Computed values

a regular Si-Si bond with added N near the interface of SiO2 on Si(001) (model 2), 1.9 Å into the Si from interface 1 by TASK (remark: one site in one model; its rebonding leaves an atom further out short of a bond; the same calculation in HSE06 missed its lab check) → energy of the 0/-1 charge transition level above the valence-band maximum of silicon 0.93 eV
substitutional As_Si near the interface of Si₄O₅N₂ with an Si(001) substrate, 1.6 Å into the amorphous Si4O5N2 from interface 2, at a site bonded to 1 N + 3 O by TASK (remark: one site in one model; includes a wider rearrangement of the stack; the same calculation in HSE06 missed its lab check) → energy of the 0/-1 charge transition level above the valence-band maximum of silicon 0.90 eV
S at an O vacancy near the interface of a HfO₂/SiO₂ stack on Si(001), 0.1 Å into the amorphous SiO2 from interface 1, the upper (001) face of Si against SiO2 by HSE06 (remark: one site in one model; one charge is only metastable; the defect moves or rebonds away from this site; includes a wider rearrangement of the stack; this method missed its lab check) → energy of the +2/0 charge transition level above the valence-band maximum of silicon -1.08 eV, energy of the +1/0 charge transition level above the valence-band maximum of silicon -2.49 eV